RPBE on r2SCAN+rVV10 geometries run on single Ag atom on freestanding 1T-HfSe2 monolayer with two Se vacancies at nearest sites on opposite faces (remark: not checked against measurements; the empty opening is metastable; leaving the opening costs more) finished: barrier to pass through the sheet from where it lands = 1.25 eV
rev-vdW-DF2 run on Hf(OEt)4 adsorbed on bare Mo(110), coverage 0.65 per nm², intact finished: shortest bond from adsorbate Hf to surface Mo = 2.79 Å
r2SCAN+rVV10 run on amorphous SiO2 with 4.1 OH per nm², etch step (*O)3SiF + HCOOH(g) → (*O)2SiF(OCHO) + *OH (HCOOH breaking the Si-O back bond), at the Si that starts bonded to F at 1.59, O at 1.60, O at 1.61 and O at 1.63 Å, whose 1.63 Å bond breaks, 1.45 nm² cell (remark: this method missed its lab check on barriers; one patch of a glass that a learned potential made; one site of one small amorphous model; the reference surface relaxed to a lower form; the surface is metastable, as it has a lower form) finished: activation barrier (from the adsorbed state) = 1.15 eV, transition-state energy (relative to the separated reactants) = 0.31 eV, reverse barrier = 1.21 eV
HSE06 (partly with r2SCAN force constants) + T-matrix and Boltzmann transport run on zinc indium gallium oxide (ZnInGaO4) (space group R3m), boron substitutional on gallium, ordered model, neutral, 1e20 defects/cm³ (remark: the same calculation in r2SCAN missed its lab check; the real, disordered material conducts heat much less well) finished: mean phonon-defect scattering rate from the mass change alone (0.5 THz) = 0.0037 ns⁻¹, mean phonon-defect scattering rate from the mass change alone (1 THz) = 0.056 ns⁻¹, mean phonon-defect scattering rate from the mass change alone (1.5 THz) = 0.27 ns⁻¹, mean phonon-defect scattering rate from the mass change alone (2 THz) = 0.75 ns⁻¹, mean phonon-defect scattering rate from the mass change alone (3 THz) = 1.1 ns⁻¹, mean phonon-defect scattering rate from the mass change alone (4 THz) = 3.9 ns⁻¹
CCSD(T)//ωB97X-D3(BJ) run on gas-phase negative ion formation via e⁻ + CuHCl → CuH + Cl⁻ (remark: not checked against measurements) finished: thermochemical threshold energy at 0 K = -1.14 eV
r2SCAN+rVV10 run on W(CO)6 adsorbed on hydroxylated monoclinic HfO2(-111), with 2.3 terminal OH and 2.3 bridging OH per nm², coverage 0.76 per nm², intact (remark: a bond of the surface opens) finished: deformation energy of the surface = 2.14 eV, deformation energy of the adsorbate = 2.05 eV, interaction energy of the deformed adsorbate and surface = -5.45 eV, nonlocal dispersion term of the adsorption energy = -0.70 eV
HISS run on an interstitial N2 molecule in amorphous In-Ga-Zn oxide (In:Ga:Zn = 2:3:1), at a site beside a void where it rests at charge 0 as an N2 molecule, with N bonded to Zn at 2.23 Å, and N bonded to no metal, Fermi level at the conduction band minimum, against N2 gas (remark: a learned potential made the glass; not checked against measurements; without dispersion; one site in one model) finished: formation energy (charge 0) = 2.15 eV
B2GP-PLYP-D3(BJ)//ωB97X-D3(BJ) run on gas-phase negative ion formation via e⁻ + MoO2H2 → Mo(O)H2 + O⁻ (remark: not checked against measurements) finished: thermochemical threshold energy at 0 K = 5.44 eV
RPBE on r2SCAN geometries run on Cu on Mo's site in amorphous MoN, mean over sites (remark: not checked against measurements; a learned potential made the glass; other atoms move most in some hops; sites were chosen for an easy hop of the host's atom) finished: barrier to hop into a neighbouring Mo vacancy = 0.34 eV
rev-vdW-DF2 run on CCHCHCHCC on Ru(0001) finished: shortest bond from adsorbate C to surface Ru = 1.97 Å, longest C-C bond length within the adsorbate = 1.45 Å, C-H bond length within the adsorbate = 1.09 Å
detailed balance with unit sticking on r2SCAN+rVV10//rev-vdW-DF2 run on adsorbed SiCl2F2 on Si-terminated C54-TiSi2(111) (remark: the same calculation in rev-vdW-DF2 missed its lab check on binding energies) finished: log10 of the desorption rate constant in s⁻¹ (200 °C) = 13.1, log10 of the desorption rate constant in s⁻¹ (300 °C) = 13.5, log10 of the desorption rate constant in s⁻¹ (400 °C) = 13.8
PBEsol ΔSCF on r2SCAN+rVV10 geometries run on bare Cu(111), Cl atom (bonded to 3 Cu of the surface; one of 3 alike) of reacted AsCl3 (split into As (on Cu) and 3 × Cl (on Cu)), coverage 1.14 per nm² (remark: not checked against measurements; other products may be lower) finished: core-level Cl 2p3/2 binding-energy shift (relative to Cl bonded to As in gaseous AsCl3, after adding the adsorbate-free surface's work function) = -2.72 eV
r2SCAN+rVV10 run on TiN(111) + 1 ML O (next-layer N sites) + 1/3 ML H (on O), trichloro(cyclopentadienyl)hafnium adsorbed, 0.93 nm² cell (remark: not checked against measurements) finished: molecular adsorption energy (negative if bound) = -0.92 eV
r2SCAN+rVV10 run on polar tetragonal (P4mm) PbTiO3(001) slab between the (001) faces of two short-circuited palladium electrodes, 17 cation planes thick, ending in TiO2, fcc Pd strained to fit the film, abrupt single-domain model (remark: not checked against measurements) finished: lower principal strain of the electrode to fit the film (positive if tensile) = -0.5 %, higher principal strain of the electrode to fit the film (positive if tensile) = -0.5 %
rev-vdW-DF2//r2SCAN+rVV10 run on Si(100)(2×1)-H, one H atop each dimer atom, etch step (*Si)2(*SiH)SiH + H2O(g) + H2O(g) → (*Si)(*SiH)SiH(OH) + *SiH + H2O(g) (H2O breaking the Si-Si back bond, with a second H2O as the proton's relay), 1.18 nm² cell (remark: not checked against measurements) finished: co-adsorption energy of both molecules before reaction (negative if bound) = -0.56 eV, reaction energy (from the separated reactants to the separated products) = -0.01 eV, reaction energy (from the separated reactants to the adsorbed products, before desorption) = -0.36 eV, desorption energy of the gaseous product = 0.35 eV
r2SCAN-D4//ωB97X-D3(BJ) run on the gas-phase dissociative ionization e⁻ + MnCl3 → MnCl2 + Cl⁺ + 2 e⁻ (remark: not checked against measurements) finished: thermochemical threshold energy at 0 K = 15.26 eV